crystal; space group; method; remark; structural energy difference relative to the I-43d form [meV atom⁻¹]
Zr3N4; Fd-3m; LDA; doubtful: it includes the strain energy of another functional's geometry; 97.92